Calculations on NH on Al/Ru-terminated RuAl(110) with rev-vdW-DF2 yield a shortest bond from adsorbate N to surface Al of 1.88 Å, a shortest bond from adsorbate N to surface Ru of 2.03 Å and a N-H bond length within the adsorbate of 1.03 Å.